Calculations on C13H7F6N5 [C2/c, monoclinic] with r2SCAN+rVV10 yield an electrons per atom (filled shells, F 2p) of 5.2 and a band centre from the valence band top (filled shells, F 2p) of -5.87 eV.
Calculations on LaNi3Ga2 intermetallic [P6/mmm, hexagonal] with r²SCAN yield an electrons per atom (filled shells, La 5d) of 2.3, a band centre from the Fermi level (filled shells, La 5d) of -3.18 eV, an electrons per atom (filled shells, La 4f) of 0.2, a band centre from the Fermi level (filled shells, La 4f) of -2.12 eV, an electrons per atom (filled shells, Ni 3d) of 8.9 and a band centre from the Fermi level (filled shells, Ni 3d) of -2.17 eV.
Calculations on NpIBr6 [C2/m, monoclinic] with r2SCAN+rVV10 yield an electrons per atom (filled shells, Np 6d) of 2.4, an electrons per atom (filled shells, Np 5f) of 3.9, a band centre from the valence band top (filled shells, Np 5f) of -1.06 eV, an electrons per atom (filled shells, I 5p) of 4.8, a band centre from the valence band top (filled shells, I 5p) of -1.06 eV and an electrons per atom (filled shells, Br 4p) of 5.1.
With r²SCAN, we obtain for the manganese cobalt copper nitride MnCo2CuN [P4/mmm, tetragonal] an electrons per atom (filled shells, N 2p) of 4.4 and a band centre from the Fermi level (filled shells, N 2p) of -6.78 eV.